DFT results

Within PET-OMAD-S (machine-learned potential), ordered InP$_{0.5}$As$_{0.5}$ (space group I-42d, tetragonal) is found to have an elastic stiffness coefficient c$_{44}$ of 38.96 GPa, a polycrystalline Poisson's ratio ν (Hill average) of 0.292, an estimated Vickers hardness (empirical correlation) of 4.320 GPa, a longitudinal sound velocity v$_l$ (polycrystalline) of 4.328 km/s, a transverse elastic wave velocity in the polycrystal of 2.345 km/s and a Debye temperature from elastic wave velocities of 260.4 K.